We ran LDA on MgCd₂CoO₄ (P3m1) (remark: not the ground state; doubtful) and found that its density of states within about 0.2 eV of the Fermi energy is 0.481 states/eV per atom and its degree of spin polarisation around EF is -93.39 %.
We ran WC on WCrB₈ (C2/m) ((010) biaxial strain, ε = +1.6%) and found that its density of states within about 0.2 eV of the Fermi energy is 0.106 states/eV per atom.